DFT results

Crystal & Symmetry & Functional & Lightness (L*) & CIELAB a* & CIE 1976 b* coordinate & Chroma in the CIE L*a*b* colour space \\
\hline
β-Pd$_{3}$Mg & - & r2SCAN & 81 & 0.00 & -1 & 1 \\
trigonal Zn$_{3}$ScY$_{2}$ & P-3m1, No. 164 & r2SCAN & 75 & -1 & 2 & 2 \\
hexagonal Ga$_{2}$Mn$_{3}$Lu$_{3}$Si & P-62m, No. 189 & r2SCAN & 77 & 0.00 & 7 & 7 \\
tetragonal ZnPd$_{4}$Sc$_{5}$ & P4/mmm, No. 123 & r2SCAN & 70 & 10 & 18 & 20 \\